Computed values

Crystal & Case & Functional & Result \\
\hline
gaseous GaF(OH)2 & - & PBE0-D3(BJ) & R(Ga-F), central atom-ligand 1.746 Å; R(Ga-O), central atom-ligand 1.753 Å; partial charge on the central Ga from IAO population analysis 1.40 e; QTAIM charge on the central Ga 1.94 e \\
gas-phase abstraction reaction of GaF$_{3}$ with CH$_{3}$ to give GaF$_{2}$ and CH$_{3}$F & - & ωB97X-D3(BJ) & internuclear separation of the reacting Ga–F bond in the first reactant 1.73 Å; Mayer bond order of the reacting Ga-F bond in the first reactant 1.06; Ga Hirshfeld charge (first reactant) 0.83 e \\
pre-reactive complex for the protonolysis reaction GaF$_{3}$ + CH$_{3}$OH → Ga(CH$_{3}$O)F$_{2}$ + HF in the gas phase & singlet spin state & ωB97X-D3(BJ) & scissile Ga–F bond distance 1.76 Å; bond order (Mayer) of the Ga–F bond broken on going from reactants to products 0.97; scissile H–O bond distance 0.97 Å; bond order (Mayer) of the H–O bond broken on going from reactants to products 0.94; distance between the Ga and O atoms that become bonded in the reaction 2.01 Å; Mayer bond index of the Ga-O bond that the reaction creates 0.46 \\
gaseous GaF(OH)2⁻ & doublet, anion of: fluorodihydroxogallium & ωB97X-D3(BJ) & gallium–fluorine distance 1.850 Å; center–ligand internuclear distance R(Ga–O) 1.878 Å; smallest ∠(F–Ga–O) 104 degrees; widest F–Ga–O angle 111 degrees; θ(O–Ga–O) 105 degrees \\
gaseous GaFCl2⁺ & doublet, cation of: dichlorofluorogallium & ωB97X-D3(BJ) & gallium–fluorine distance 1.686 Å; center–ligand internuclear distance R(Ga–Cl) 2.152 Å; θ(Cl–Ga–Cl) 79 degrees; smallest ∠(Cl–Ga–F) 140 degrees; widest Cl–Ga–F angle 141 degrees \\
gaseous GaF3(CO) & name: carbonyltrifluorogallium & ωB97X-D3(BJ) & center–ligand internuclear distance R(Ga–F) 1.746 Å; gallium–carbon distance 2.286 Å; ∠C–Ga–F 96 degrees; θ(F–Ga–F) 119 degrees \\
gas-phase ligand-exchange reaction GaF$_{3}$ + Al(C$_{2}$H$_{5}$)$_{3}$ → Ga(C$_{2}$H$_{5}$)F$_{2}$ + Al(C$_{2}$H$_{5}$)$_{2}$F & - & ωB97X-D3(BJ) & internuclear separation of the reacting Ga–F bond in the first reactant 1.73 Å; Mayer bond order of the reacting Ga-F bond in the first reactant 1.06; Ga Hirshfeld charge (first reactant) 0.83 e; length of the reacting Al–C bond in the second reactant 1.96 Å; MBO of the reacting Al–C bond in reactant 2 1.03; Hirshfeld charge on Al in the second reactant 0.57 e \\